Q: What does ωB97X-D3(BJ) give for the gas-phase silylation HfCl4 + SiH4 → Hf(SiH3)Cl3 + HCl?
A: The Hf-Cl distance (reacting bond in the first reactant) is 2.31 Å, the Hf-Cl Mayer bond order (reacting bond in the first reactant) is 1.17, the Hirshfeld charge on the Hf in the first reactant is 0.66 e, the H-Si distance (reacting bond in the second reactant) is 1.48 Å and the H-Si Mayer bond order (reacting bond in the second reactant) is 0.96.

Task: estimate the r²SCAN-D4//ωB97X-D3(BJ) result for the IrI3⁺ + I + 2e⁻ channel in electron ionization of gaseous IrI4 (remark: not checked against measurements; includes a large, rough spin-orbit shift; a ground state's spin is unsure).
Answer: thermochemical threshold energy at 0 K 9.89 eV

Q: What does r²SCAN+rVV10 give for wurtzite AlN with Sc on 33.3% of the cation sites ((0001) film at +2% biaxial strain, one quasi-random Al32Sc16N48 cell, uniform polarization reversal through the layered hexagonal structure) (remark: not checked against measurements)?
A: The switching barrier is 112.3 meV per formula unit and the energy of the reversed state relative to the start, with the dopants left in place is 1.3 meV per formula unit.

Q: What does HSE give for a Ta_{Si} center in Si (charge 0, spin 1/2, about D2d symmetry, nucleus: Si with 4 Si at 2.35 to 2.36 Å, 3.9 Å from the atom with the most spin, mean of 8 alike) (remark: the isotropic part lacks core polarization)?
A: The principal ²⁹Si hyperfine value (smallest in size) is -30.5 MHz, the principal ²⁹Si hyperfine value (middle in size) is -30.5 MHz and the principal ²⁹Si hyperfine value (largest in size) is -34.1 MHz.

Q: What does RPBE + a Boltzmann size-effect model give for Ni2ZrAl (Fm-3m) ((001) top surface, current along [110], single crystal with fully diffuse surfaces) (remark: not checked against measurements; its bulk resistivity comes from a calculation that missed its lab check; the lattice has imaginary phonons at 295 K in one or more functionals)?
A: The square-wire resistivity at 295 K (5 nm wide) is 80.6 μΩ cm, the square-wire resistivity at 295 K (10 nm wide) is 69.2 μΩ cm and the square-wire resistivity at 295 K (20 nm wide) is 64.0 μΩ cm.

Q: What does r²SCAN give for Al substituting for Ni in amorphous Zr61Ni39 (site average) (remark: this method missed its lab check; a learned potential made the glass; some hops differ from the host atom's; only 2 sites gave a value; sites were chosen for an easy hop of the host's atom)?
A: The activation energy of the vacancy hop relative to Ni's own (barrier difference less binding) is 0.03 eV.

Task: estimate the r²SCAN on r²SCAN+rVV10 geometries result for an F atom (bonded to 3 Mo of the surface) of reacted SF6 (split into F3S (on O) and 3 × F (on Mo)) on O-covered Mo(110) (0.50 ML, threefold sites, 2×1) (surface coverage 0.89 nm⁻²) (remark: other products may be lower).
Answer: Bader charge of F (ground state) -0.71 e, Bader charge of F (with the core hole, counting its charge) -0.06 e and adsorbate's gain of Bader electrons with the core hole (which overstates the charge transfer) 0.37

Task: estimate the optB88-vdW//rev-vdW-DF2 result for adsorbed cyclo[C(CH2CH3)CH2CH2CHCH] on the Si-terminated CoSi2(111) surface (remark: the same calculation in rev-vdW-DF2 missed its lab check).
Answer: formation energy (against CH4(g) and H2(g)) 5.34 eV

Task: estimate the LAK on r²SCAN geometries result for an O atom (neighbours Ga at 1.84 Å (which has 4 O), In at 2.06 Å (4 O), In at 2.27 Å (6 O); H at 2.05 Å; 2.05 Å from the defect) at interstitial H (charge 0; as H on metal; nearest metals In at 1.9 Å, Ga at 2.3 Å, In at 2.5 Å, Ga at 2.9 Å and In at 3.1 Å) in non-crystalline In-Ga oxide of metal composition In:Ga = 1:1 (remark: a learned potential made the glass; the structure isn't a minimum in HSE06; this form is never the stable one in HSE06).
Answer: isotropic ¹⁷O hyperfine coupling -41.6 MHz, principal ¹⁷O hyperfine value (smallest in size) -14.7 MHz, principal ¹⁷O hyperfine value (middle in size) -15.8 MHz and principal ¹⁷O hyperfine value (largest in size) -94.4 MHz

Task: estimate the rev-vdW-DF2 result for the band of the symmetric N-H stretch of NH2 bonded to Hf and N (one mode per cell) at the reacting site after the step O-HfCl3* + N2H4 → O-HfCl2(NHNH2)* + HCl (earlier: HfCl4 binds at O-H and loses Cl as HCl) on α-cristobalite SiO2(101) surface with 4.9 single silanol groups per nm² (in-plane cell area of 1.6 nm²) (remark: such values missed their lab check in r2SCAN+rVV10; the product may have lower forms).
Answer: harmonic wavenumber 3321 cm-1

Q: What does rev-vdW-DF2 give for cyclo[CCHCHCHCH] on Al-terminated θ-CuAl2(001) (remark: this method missed its lab check)?
A: The formation energy (against CH4(g) and H2(g)) is 5.09 eV.

Q: What does HSE give for interstitial-type O defect near the boundary of non-crystalline Al2O3 on non-crystalline InGaZnO4 (0.8 Å into the amorphous InGaZnO4 from interface 1, bonded to 1 O at charge +2, bonded to 1 Al + 1 Ga + 1 Zn at charge -2) (remark: one site in one model; this method missed its lab check)?
A: The isotropic O-17 hyperfine coupling of the atom with the most spin (charge state +2) is -40.9 MHz.

Task: estimate the harmonic transition-state theory on optB88-vdW//rev-vdW-DF2 result for *SiCl2CH2CHCH2 → *SiClCH2CHCH2 + *Cl on NiSi2(111) (Si-terminated) (remark: the same calculation in rev-vdW-DF2 missed its lab check on barriers).
Answer: log10 of the forward rate constant in s⁻¹ (200 °C) 4.8, log10 of the forward rate constant in s⁻¹ (300 °C) 6.1, log10 of the forward rate constant in s⁻¹ (400 °C) 7.1 and log10 of the backward rate constant in s⁻¹ (300 °C, per site at unit coverages) 5.1

Q: What does HISS + transition-state theory with r²SCAN prefactors give for oxygen vacancy in low-density amorphous InGaZnO4 (4.75 g/cm³) (realization no. 8 of the 168-atom cell) (remark: a learned potential made the glass; not checked against measurements; the highest saddle's energy is only estimated; corrected for the glass's own relaxation; a lower path may be missing)?
A: The log10 of the defect's diffusivity in cm²/s (charge +2, at 100 °C) is -25.0, the log10 of the defect's diffusivity in cm²/s (charge +2, at 200 °C) is -20.2, the log10 of the defect's diffusivity in cm²/s (charge +2, at 300 °C) is -17.1 and the log10 of the defect's diffusivity in cm²/s (charge +2, at 400 °C) is -14.9.

Task: estimate the B2GP-PLYP-D3(BJ)//ωB97X-D3(BJ) result for the gas-phase dissociative ionization e⁻ + P(tBu) → P⁺ + tBu + 2 e⁻ (remark: not checked against measurements).
Answer: thermochemical threshold energy at 0 K 12.71 eV

Q: What does scalar-relativistic r²SCAN give for a pair of neutral Y and Sn atoms in vacuum (lowest-energy state found, separate α and β spatial orbitals)?
A: The net number of unpaired spins (1.3 Å apart) is 1, the net number of unpaired spins (1.4 Å apart) is 1, the net number of unpaired spins (1.5 Å apart) is 1, the net number of unpaired spins (1.6 Å apart) is 1, the net number of unpaired spins (1.8 Å apart) is 1 and the net number of unpaired spins (2 Å apart) is 1.

Task: estimate the PBE0-D3(BJ)//ωB97X-D3(BJ) result for the gas-phase dissociative electron attachment e⁻ + V(OiPr) → V + OiPr⁻ (remark: not checked against measurements; a ground state's spin is unsure).
Answer: thermochemical threshold energy at 0 K 2.58 eV

Task: estimate the HSE06-D3(BJ)//r²SCAN+rVV10 result for the reaction O-H* + Hf(NMe2)4 → O-Hf(NMe2)3* + HNMe2 (Hf(NMe2)4 = tetrakis(dimethylamido)hafnium) at a full inhibitor layer of 1,2,4-triazole (bound by triazole + OH* → C2H2N3* + H2O; 4.2 per nm²), less one molecule per cell, on amorphous HfO2 with 6.7 OH per nm² (1.19 nm² cell) (remark: not checked against measurements; one patch of a glass that a learned potential made).
Answer: reaction energy (from the separated reactants to the adsorbed products) -1.64 eV and reaction energy (from the separated reactants to the separated products) -1.37 eV

Task: estimate the CCSD(T)//ωB97X-D3(BJ) result for the gas-phase dissociative ionization e⁻ + LaEtCl2 → LaEtCl⁺ + Cl + 2 e⁻ (remark: not checked against measurements).
Answer: thermochemical threshold energy at 0 K 10.61 eV

Task: estimate the PBE0-D3(BJ) result for gaseous Pd(PMe3)2.
Answer: dipole moment 0.01 D, HOMO energy -4.62 eV, theoretical HOMO-LUMO gap 4.43 eV, zero-point energy 599.2 kJ/mol, standard entropy at 298 K 531 J/(mol K) and harmonic wavenumber of the strongest infrared band 955 cm-1

Q: What does r²SCAN+rVV10 give for 5-atom aluminum cluster on an unsupported MoS2 monolayer with one out of 16 upper-layer S atoms missing (most favorable stacked or standing-up configuration)?
A: The shortest Al-Al distance within the cluster is 2.55 Å, the shortest distance to a surface S atom is 2.35 Å, the net Bader charge on the cluster is 3.03 e, the net Hirshfeld spin moment on the cluster is 0.3 μB and the adhesion energy against the free cluster frozen in this shape (positive if bound) is 5.66 eV.

Task: estimate the r²SCAN-D4//ωB97X-D3(BJ) result for the gas-phase ion-pair formation e⁻ + CH2NMe2 → MeN=CH2⁺ + CH3⁻ + e⁻ (parent molecule: dimethylaminomethyl radical) (remark: not checked against measurements).
Answer: thermochemical threshold energy at 0 K 9.71 eV

Task: estimate the B2GP-PLYP-D3(BJ)//ωB97X-D3(BJ) result for the gas-phase dissociative electron attachment e⁻ + ReO3(OH) → ReO2(OH)⁻ + O (remark: not checked against measurements).
Answer: thermochemical threshold energy at 0 K 4.40 eV

Q: What does r²SCAN + Boltzmann transport with a constant mean free path give for AuLuSi (P-6m2, No. 187) (r2SCAN-optimized geometry) (remark: this method missed its lab check; the mean Hall coefficient's sign depends on the scattering that is assumed; the bands' parts of the mean Hall coefficient nearly cancel, so unequal scattering could change even its sign)?
A: The ordinary weak-field Hall coefficient at 295 K (negative if electron-like) (field along a) is -30.0 ×10⁻¹⁰ m³/C, the ordinary weak-field Hall coefficient at 295 K (negative if electron-like) (field along c) is 19.1 ×10⁻¹⁰ m³/C and the ordinary weak-field Hall coefficient at 295 K (negative if electron-like) (averaged over directions) is -13.6 ×10⁻¹⁰ m³/C.